DFT results

1. monoclinic HfO2 (P2_1/c, no. 14), phosphorus-for-oxygen substitution (P_O), on the O site with 3 Hf neighbours at a mean 2.08 Å, net spin 1 μB at charge +6 and 0 μB at charge +5, in a metastable form at charge +5: HISS (remark: it has rearranged away from the named sites; one charge is never the lowest (negative U); an unsure charge correction; such values missed their lab check) vertical optical emission energy, conduction band to defect, charge +6 before capture 2.24 eV